Calculated properties

Formula	Symmetry	Case	Functional	Result
antiperovskite K3OI	-	S_I center, sublattice concentration 1/7	PBEsol	net spin magnetisation per cell 1 μ_B; maximum spin magnetic moment on a single atom 0.152 μ_B
SrHOBr	P6_3mc, hexagonal	N_O center, sublattice concentration 1/8	r2SCAN+D3(BJ)	net spin magnetisation per cell 1 μ_B